First-principles data

## Au (Fm-3m), in tension along [111], other stresses relaxed
r2SCAN meta-GGA results
remark: past the first instability in r2SCAN
smallest gold–gold separation at maximum stress between atoms that were neighbours at zero strain: 2.79 Å
longest Au–Au bond length at peak stress (bonds as defined in the unstrained crystal): 3.21 Å